## Al4SiC4 (space group P63mc), interstitial H, in the growth that favours it most
r2SCAN with HSE06 band edges results
defect formation energy E^f for a mid-gap Fermi level: 1.24 eV

## K2Ge(IO3)6 (space group R-3), O vacancy, site 18f at 0.06 0.54 0.12, in equilibrium with the phases into which the crystal would decompose
r2SCAN with HSE06 band edges results
remark: further charges may be stable
E_form at the VBM (q = +2): -2.17 eV
E_form at the VBM (q = +1): -0.28 eV
E_form at the VBM (q = 0): 1.33 eV

## Sb3AsTe6(10-1) surface (space group P21/m, #11), Te termination above Sb
r2SCAN+rVV10 results
displacement of surface tellurium atoms away from the middle of the slab: -0.09 Å

## β-Si3N4 (space group P63/m), Mg on Si's site next to Mg on Si's site
r²SCAN results
remark: Mg_Si–Mg_Si(-4) may not be converged
(4−/3−) defect level above the top of the valence band: 2.61 eV